Calculated properties

In8P3As5 (Pm) (Pm order with 42% unlike pairs) was studied in LAK (remark: doubtful: it includes the strain energy of another functional's geometry), where its energy measured from that of the Amm2 ordering with an unlike-pair fraction of 42% equals 0.023 meV/atom.